Within DFT (r2SCAN), AuF₄Pd (C2/c, monoclinic) (remark: has imaginary modes) is found to have a lowest phonon frequency ω_min (imaginary shown as negative) of -216 cm⁻¹.
Within DFT (r2SCAN), Ba3Y4O9 (R32) (remark: has imaginary modes) is found to have a lowest phonon frequency ω_min (imaginary shown as negative) of -16 cm⁻¹, a phonon cutoff frequency of 664 cm⁻¹ and a maximum longitudinal phonon frequency at the Gamma point of 664 cm⁻¹.